Sn2Zr2SSe7 (space group Cm, No. 8) by PBE+D3(BJ) → density of states within about 0.4 eV of the Fermi level 0.231 states/eV per atom
WSiC2 (space group R3m, No. 160), B incorporated on the Si sublattice (B_Si), 1 in 7 by DFT (PBEsol) → density of states within about 0.4 eV of the Fermi level 0.363 states/eV per atom
ZrHfN(100) slab (space group Pmn2_1, No. 31), 6.5 Å film by DFT (PBE) → density of states within about 0.2 eV of the Fermi level 0.872 states/eV per atom
Ga2TeSe (space group P63mc), sheet, 1 layer by revTPSS → hole mass (harmonic mean over directions) 0.194 m_e
PaSO (space group F-43m, No. 216), As incorporated on the S sublattice (As_S), 1 in 8 by optB88-vdW → density of states within about 0.4 eV of the Fermi level 1.753 states/eV per atom
Ru(10-10) slab, 11.6 Å film by DFT (PBE) → surface energy 2.99 J/m²
wurtzite MgTe(10-10) slab, 4.0 Å film by DFT-LDA (remark: doubtful: it includes the strain energy of another functional's geometry) → surface energy 0.35 J/m²
In2NCl (space group Pmn2_1, No. 31), atomically thin sheet, 1 layer by DFT-LDA → electron affinity 4.91 eV